{"formula": "amorphous phase of InGaZnO₄ (270 K/ps quench)", "case": "O atom (of a hydroxyl; neighbours Zn at 1.98 Å (which has 4 O), Zn at 1.99 Å (5 O), In at 2.13 Å (5 O); H at 1.030 Å; 1.03 Å from the defect) at interstitial H (charge +1; as a hydroxyl; nearest metals Zn at 2.4 Å, Zn at 2.5 Å, Zn at 2.6 Å, Ga at 2.6 Å and In at 2.6 Å), broadened by 1 eV, energy scale aligned to the experimental peak of ZnO", "xc": "r2SCAN with half a core hole", "remark": "such values missed their lab check; a learned potential made the glass", "O K-edge absorption onset at a cross section of 0.25 Mb [eV]": 533.24, "centroid energy of the O K-edge absorption spectrum between 528 and 548 eV [eV]": 540.65, "O K-edge XAS peak position (1st of 2 peaks) [eV]": 537.1, "hν at the 2nd of 2 O K-edge absorption maxima [eV]": 542.0}
{"formula": "amorphous 1:3:2 indium-gallium-zinc oxide", "case": "O atom (neighbours Ga at 1.87 Å (which has 5 O), Ga at 1.90 Å (4 O), Zn at 1.98 Å (4 O); 3.96 Å from the defect) at an O vacancy (charge +2; the missing O was bonded to 1 In, 1 Ga and 1 Zn; nearest metals In at 2.2 Å, Ga at 2.5 Å, Zn at 2.7 Å, Zn at 3.0 Å and Ga at 3.8 Å), broadened by 1 eV, energy scale aligned to the experimental peak of ZnO", "xc": "r2SCAN with half a core hole", "remark": "such values missed their lab check; a learned potential made the glass; includes a lasting rearrangement of the glass", "O K-edge absorption onset at a cross section of 0.25 Mb [eV]": 532.45, "centroid energy of the O K-edge absorption spectrum between 528 and 548 eV [eV]": 539.18, "O K-edge XAS peak position (1st of 4 peaks) [eV]": 535.1, "hν at the 2nd of 4 O K-edge absorption maxima [eV]": 536.6, "O K-edge photoabsorption peak location (no. 3 of 4) [eV]": 539.7, "O K-edge XANES peak energy (peak 4 of 4) [eV]": 541.5}